formula & space group & system & method & result \\
\hline
CSi7 & No. 156 & pressurized to 6 GPa & RPBE & density of states within about 0.2 eV of the Fermi level 0.104 states/eV per atom \\
Ni3PdSi4 & No. 6 & +2.4% strain along the [001] axis, no transverse cell relaxation & PBE & density of states within about 0.2 eV of the Fermi level 0.290 states/eV per atom \\
B2 AlSc & No. 221 & - & r²SCAN & density of states within about 0.2 eV of the Fermi level 0.369 states/eV per atom; mean Fermi velocity 5.080 10⁵ m/s; shear modulus (Hill average) 46.60 GPa; Young's modulus (Hill average) 117.4 GPa; elastic constant C11 99.92 GPa; elastic constant C12 72.17 GPa \\
Te (tellurium) & No. 221 & - & LDA & density of states within about 0.2 eV of the Fermi level 0.577 states/eV per atom; mean Fermi velocity 15.49 10⁵ m/s \\